Calculated properties

With r2SCAN+rVV10, we obtain for polar o-ZrO₂ co-doped on the cation sublattice with Ca (3.12%) and Nb (6.25%) (no applied stress, random alloy modelled by one Zr₂₉Nb₂CaO₆₄ SQS, single-domain, axis convention: 1 the longest axis, 3 parallel to P on the fluorite-referenced branch) (remark: not checked against measurements) an elastic constant C44 of 85 GPa, an elastic constant C55 of 87 GPa and an elastic constant C66 of 123 GPa.
Calculations on H adatom on hcp Ru(0001), one per simulation cell (101 Å² surface supercell) with r2SCAN yield a mean Ru-H bond length between added atoms and the substrate of 1.90 Å.
Calculations on gaseous BiI (name: bismuth monoiodide) with ωB97M-V//ωB97X-D3(BJ) (remark: not checked against measurements; probably a little low, as the bonds to iodine come out too short) yield a vertical electron affinity of 1.63 eV.
With LDA on r2SCAN+rVV10 geometries, we obtain for Mg impurity replacing Hf at the 180° DW on (010) in the polar o-phase (Pca2_1) of Hf₀.₅Zr₀.₅O₂ (tetragonal pattern continued through the wall, zero offset of the polar layers, cation order of alternating c planes, one defect (q = -2) per 53 Å² of wall, located at (0, 0, 0) in the cell of the nonpolar parent) (remark: not checked against measurements; the wall slides freely from some places; uncorrected for its images' field, which can attract the wall) a binding energy to the wall (positive if they attract) of 0.139 eV.
With scalar-relativistic r2SCAN, we obtain for an isolated K⁰–Te⁰ atom pair (lowest electronic state found, head-on collision, vs. center-of-mass energy) (remark: not checked against measurements) a distance of closest approach (at 1000 eV) of 0.603 Å and a distance of closest approach (at 3000 eV) of 0.4091 Å.
Calculations on a surface O atom (bonded to 3 Zr; 1.8 Å below the surface's top heavy atom; one of 4 alike) of fluorinated (001) surface of monoclinic ZrO₂ with a bridging F coverage of 7.5 nm⁻² with r2SCAN ΔSCF on r2SCAN+rVV10 geometries (remark: its lab check passed, but had no case like this) yield a core-level O 1s binding energy (from the vacuum level, calibrated to one measured line) of 536.08 eV, a core-level O 1s binding-energy shift (relative to the substrate's own line) of -0.04 eV, an initial-state part of the O 1s shift (relative to the substrate's own line) of -0.24 eV and a final-state (screening) part of the O 1s shift (relative to the substrate's own line) of 0.20 eV.
With transition-state theory on optB88-vdW//r2SCAN+rVV10, we obtain for the reaction WOCl4 → WOCl3* + Cl* on bare TiN(100) (1.16 nm² cell, gas at 10 Pa) (remark: r2SCAN+rVV10 missed its lab check on sticking probabilities) a Arrhenius activation energy of the reaction from the adsorbed state (250 °C) of 0.69 eV, a log10 of the rate constant of the reaction from the adsorbed state in s⁻¹ (250 °C) of 6.1, a log10 of the reverse rate constant in s⁻¹ (250 °C) of 5.5 and a log10 of the forward rate per site in s⁻¹, ignoring the reverse reaction (250 °C) of 4.1.
With r2SCAN + a Boltzmann size-effect model, we obtain for 4H hexagonal Ag (single-crystalline, (10-10) top surface, I ∥ [-12-10], specularity parameter p = 0 at all surfaces) a thin-film resistivity at 295 K (5 nm thick) of 4.91 μΩ cm, a thin-film resistivity at 295 K (10 nm thick) of 3.79 μΩ cm and a thin-film resistivity at 295 K (20 nm thick) of 3.07 μΩ cm.
With r2SCAN, we obtain for oxygen interstitial (O_i) in amorphous In-Ga oxide with In:Ga = 3:1 (charge 0, as a peroxide ion, with O bonded to In at 2.13 Å, In at 2.32 Å, In at 2.38 Å, and O bonded to In at 2.14 Å, In at 2.15 Å) (remark: a learned potential made the glass) a O-O bond length of 1.493 Å, a highest harmonic wavenumber of the defect's atoms, with the host held of 881 cm-1 and a mean Bader charge of that O of -0.71 e.
With HSE06, we obtain for a Si dangling bond (backed by three Si, a centre of the Pb family) with added F near the interface of (110) silicon with a SiO₂ overlayer (0.8 Å deep in Si, measured from interface 2) (remark: one site in one model) a net spin moment (charge state 0) of 0.00 μB, a length of the F atom's shortest bond, to Si (charge state 0) of 1.602 Å and an intrinsic atomic orbital (IAO) charge of the F atom (charge state 0) of -0.53 e.
With transition-state theory on r2SCAN+rVV10, we obtain for dicarbonyl(methylcyclopentadienyl)(nitrosyl)molybdenum adsorbed on a full inhibitor layer of acetylacetone (enol) (bound by Hacac → C5H7O2* + ½ H2; 3.3 per nm²) on clean Mo(110) (1.54 nm² slab cell, gas phase at 10 Pa) (remark: not checked against measurements; with estimated vibrations) a log10 of the equilibrium fractional coverage by the intact molecule, ignoring reactions (250 °C) of -8.6.
With HISS, we obtain for interstitial Au in monoclinic HfO2 (P21/c) (net spin 1 μB at charge 0 and 0 μB at charge -1) (remark: one charge is never the lowest (negative U); one vibration describes it poorly; such barriers missed their lab check, and real ones can be far lower) a classical capture barrier from the configuration-coordinate curves (electron capture at charge 0) of 0.63 eV and a Marcus capture barrier (electron capture at charge 0) of 0.11 eV.
Calculations on Co at a substitutional site in diamond cubic Si (Fd-3m, cubic) (minimum-energy configuration at every charge state) with HSEsol yield a transition level above valence band (-1/-2) of 0.92 eV, a pressure coefficient of the transition level's height above the valence band (-1/-2) of 12 meV/GPa and a pressure coefficient of the transition level's depth below the conduction band (-1/-2) of -29 meV/GPa. When Si (Fd-3m) is measured, the defect level below the conduction band is 0.53 eV (for Co, acceptor, Co2- level).
Calculations on Mo((CH3)3CN)2(CH3NCH2)(N(CH3)2) adsorbed on Si-terminated tetragonal MoSi2(112) with rev-vdW-DF2 (remark: this method missed its lab check) yield a formation energy (against Mo(s), CH4(g), NH3(g) and H2(g)) of 8.00 eV.
Calculations on a C atom (in a molecule with no bond to the surface; bonded to H, 2 C and Ru; one of 5 alike) of intact adsorbed RuCpEt(CO)2 on amorphous SiO2 with 4.1 OH per nm² (coverage 0.69 per nm²) with r2SCAN on r2SCAN+rVV10 geometries (remark: one small patch, and a learned potential made the glass; the surface is metastable, as it has a lower form) yield a Bader charge of C (ground state) of -0.09 e, a Bader charge of C (with the core hole, counting its charge) of -1.23 e, an adsorbate's gain of Bader electrons with the core hole (which overstates the charge transfer) of 0.05 and a range of the initial-state C 1s shifts over the like atoms (highest less lowest) of 0.22 eV.
Calculations on a cyclo[CCHCHCHCH] adsorbate on Al-terminated CuAl₂(001) in the θ phase with rev-vdW-DF2 yield a net Bader charge on the adsorbate of -1.57 e, a work function change on adsorption (one adsorbate per 1.46 nm²) of -0.12 eV and a highest harmonic wavenumber of the adsorbate of 3131 cm-1.